Simulation summary

B3LYP predicts that Ga4AsPSb2 [I-4] (+1.5% uniaxial strain along [100], other dimensions held) has a softest optical mode frequency at q = 0 (negative if unstable) of 75.42 cm-1.